Calculations on C6N6NiZn [Fm-3m] with DFT (PBEsol) yield a volume per atom of 19.2 Å³ per atom.
With HSE06 hybrid DFT, we obtain for B2SbAs [Cm] a volume per atom of 15.7 Å³ per atom.